DFT results

formula & system & method & remark & result \\
\hline
H-elimination step cyclo[CCCH2CH2CCCHCH]* → cyclo[CCCH2CHCCCHCH]* + H* on an Ir(100) slab & - & harmonic transition-state theory on optB88-vdW//rev-vdW-DF2 & the same calculation in rev-vdW-DF2 missed its lab check on barriers & log10(kf/s⁻¹) at 200 °C 3.7; log10(kf/s⁻¹) at 300 °C 5.3; log10(kf/s⁻¹) at 400 °C 6.4; log10 of the reverse reaction rate per site in s⁻¹ at unit coverages and 300 °C 4.3 \\
loss of one H atom from adsorbed CH3OH to the Mo(321) surface, leaving CH3O* and H*, at a C6H6 precoverage of 1.2 per nm² & 1.67 nm² of surface per periodic cell & harmonic transition-state theory on rev-vdW-DF2 & this method missed its lab check on clean surfaces' barriers & log10(kf/s⁻¹) at 200 °C 11.3; log10(kf/s⁻¹) at 300 °C 11.6; log10(kf/s⁻¹) at 400 °C 11.9; log10 of the reverse reaction rate per site in s⁻¹ at unit coverages and 300 °C -4.8 \\
the reaction CH3CHNHCH3* → CH3CNHCH3* + H* on Co/Si-terminated CoSi2(110) & - & harmonic transition-state theory on rev-vdW-DF2 & this method missed its lab check on barriers & log10(kf/s⁻¹) at 200 °C 2.3; log10(kf/s⁻¹) at 300 °C 4.1; log10(kf/s⁻¹) at 400 °C 5.4; log10 of the reverse reaction rate per site in s⁻¹ at unit coverages and 300 °C 8.2 \\
the reaction CH3CCCCH2* → CH3CC* + CH2C* on Al/Rh-terminated RhAl(110) precovered with 15.8 Al per nm² & 1.01 nm² cell & harmonic transition-state theory on r2SCAN+rVV10//rev-vdW-DF2 & the same calculation in rev-vdW-DF2 missed its lab check on clean surfaces' barriers; the surface itself rearranges; only an estimate, as no saddle converged & log10(kf/s⁻¹) at 200 °C 4.2; log10(kf/s⁻¹) at 300 °C 5.7; log10(kf/s⁻¹) at 400 °C 6.8; log10 of the reverse reaction rate per site in s⁻¹ at unit coverages and 300 °C 4.5 \\
the reaction Hf(N(CH3)2)4(NH3)* → Hf(N(CH3)2)3(NH3)* + N(CH3)2* on Hf/N-terminated HfN(100) & - & harmonic transition-state theory on r2SCAN+rVV10//rev-vdW-DF2 & the same calculation in rev-vdW-DF2 missed its lab check on barriers & log10(kf/s⁻¹) at 200 °C 6.0; log10(kf/s⁻¹) at 300 °C 7.3; log10(kf/s⁻¹) at 400 °C 8.2; log10 of the reverse reaction rate per site in s⁻¹ at unit coverages and 300 °C -0.3 \\
the reaction Al(CH3)3* → Al(CH3)2* + CH3* on Rh(111) precovered with 1.3 acac per nm² & 1.57 nm² cell, acac: acetylacetonate & harmonic transition-state theory on rev-vdW-DF2 & this method missed its lab check on clean surfaces' barriers; may be too fast, as any rise to the separated fragments isn't counted & log10(kf/s⁻¹) at 200 °C 12.8; log10(kf/s⁻¹) at 300 °C 12.8; log10(kf/s⁻¹) at 400 °C 12.7; common logarithm of the reaction probability per surface collision from the gas phase at 300 °C, layer blocking not included 0.0 \\
elementary step CH3OH(ad) → CH2OH(ad) + H(ad) on acac-modified Ru(0001) (ligand density 2.5 nm⁻²) & 1.59 nm² cell, acac: acetylacetonate & harmonic transition-state theory on RPBE//rev-vdW-DF2 & the barrier may be too high, as the path starts above the reactants' lowest state; the reactant is unbound in this method, so this means little & log10(kf/s⁻¹) at 200 °C 12.0; log10(kf/s⁻¹) at 300 °C 12.1; log10(kf/s⁻¹) at 400 °C 12.1 \\
reaction Sc(MeCp)2* → Sc(MeCp)* + (MeCp)* on Sc/Si-terminated ScSi(010) (axes c < a < b) & - & harmonic transition-state theory on RPBE//rev-vdW-DF2 & a much lower path may exist; DFT didn't follow the whole path & log10(kf/s⁻¹) at 200 °C -1.0; log10(kf/s⁻¹) at 300 °C 1.5; log10(kf/s⁻¹) at 400 °C 3.2; log10 of the reverse reaction rate per site in s⁻¹ at unit coverages and 300 °C 6.9 \\
cleavage of SiH2I2* into SiH2I* and I* on NiSi(111) with Ni/Si termination and 5.2 preadsorbed I per nm² & 1.16 nm² of surface per periodic cell & harmonic transition-state theory on r2SCAN+rVV10//rev-vdW-DF2 & the same calculation in rev-vdW-DF2 missed its lab check on clean surfaces' barriers; it may split as it lands; the surface itself rearranges & log10(kf/s⁻¹) at 200 °C -5.8; log10(kf/s⁻¹) at 300 °C -2.7; log10(kf/s⁻¹) at 400 °C -0.5 \\
CH3CHCH3(ads) → CH3CCH3(ads) + H(ads) on Al-terminated NiAl(100) & - & harmonic transition-state theory on rev-vdW-DF2 & this method missed its lab check on barriers & log10(kf/s⁻¹) at 200 °C 2.1; log10(kf/s⁻¹) at 300 °C 4.0; log10(kf/s⁻¹) at 400 °C 5.4; log10 of the reverse reaction rate per site in s⁻¹ at unit coverages and 300 °C 3.4 \\
surface reaction SiH3CH3(ads) → SiH2CH3(ads) + H(ads) on Co/Si-terminated CoSi(100) initially covered with 8.5 Cl adatoms per nm² & 1.17 nm² of surface per periodic cell & harmonic transition-state theory on rev-vdW-DF2 & this method missed its lab check on clean surfaces' barriers; the surface itself rearranges & log10(kf/s⁻¹) at 200 °C 0.7; log10(kf/s⁻¹) at 300 °C 2.4; log10(kf/s⁻¹) at 400 °C 3.6; common logarithm of the reaction probability per surface collision from the gas phase at 300 °C, layer blocking not included -10.1 \\
cleavage of Si3H8* into SiH3SiHSiH3* and H* on CsCl-structured RuSi(110) with Ru/Si termination and 12.3 preadsorbed O per nm² & 0.97 nm² of surface per periodic cell & harmonic transition-state theory on RPBE//rev-vdW-DF2 & the surface itself rearranges; the layer rearranges into a lower form than its reference; an adsorbed state may be short-lived; it may split as it lands; the layer has a lower arrangement that the search missed; the barrier may be too high, as the path starts above the reactants' lowest state; counts from the reactant's rearranged layer; the top may be too high, as its layer is in a higher form than the reactant's; the search may have missed a lower arrangement of the layer; may include a further rebuilding of the surface; a lower path, on which other bonds change too, may exist; the reactant is unbound in this method, so this means little & log10(kf/s⁻¹) at 200 °C 2.2; log10(kf/s⁻¹) at 300 °C 3.8; log10(kf/s⁻¹) at 400 °C 5.0 \\
elementary step RuH(PF3)2* → RuH(PF3)* + PF3* on RuAl(110) with mixed Al/Ru termination & - & harmonic transition-state theory on rev-vdW-DF2 & this method missed its lab check on barriers & log10(kf/s⁻¹) at 200 °C 9.2; log10(kf/s⁻¹) at 300 °C 9.7; log10(kf/s⁻¹) at 400 °C 10.2 \\
CF2(ads) → CF(ads) + F(ads) on the Pt(111) surface & - & harmonic transition-state theory on r2SCAN+rVV10//rev-vdW-DF2 & the same calculation in rev-vdW-DF2 missed its lab check on barriers & log10(kf/s⁻¹) at 200 °C 5.5; log10(kf/s⁻¹) at 300 °C 6.8; log10(kf/s⁻¹) at 400 °C 7.8; log10 of the reverse reaction rate per site in s⁻¹ at unit coverages and 300 °C 5.5 \\
reaction Al(hfac)(CH3)* → Al(hfac)* + CH3* on Al/Cu-terminated θ-CuAl2(101) & hfac: hexafluoroacetylacetonate & harmonic transition-state theory on r2SCAN+rVV10//rev-vdW-DF2 & the same calculation in rev-vdW-DF2 missed its lab check on barriers & log10(kf/s⁻¹) at 200 °C 4.6; log10(kf/s⁻¹) at 300 °C 6.0; log10(kf/s⁻¹) at 400 °C 7.0; log10 of the reverse reaction rate per site in s⁻¹ at unit coverages and 300 °C 9.4 \\
adsorbed SiCHCH2 → adsorbed CH2CH + adsorbed Si on η2-CuAl(001) with Al/Cu termination, lattice axes labelled so that b < c < a & - & harmonic transition-state theory on r2SCAN+rVV10//rev-vdW-DF2 & the same calculation in rev-vdW-DF2 missed its lab check on barriers & log10(kf/s⁻¹) at 200 °C 7.0; log10(kf/s⁻¹) at 300 °C 8.1; log10(kf/s⁻¹) at 400 °C 8.9; log10 of the reverse reaction rate per site in s⁻¹ at unit coverages and 300 °C 7.8 \\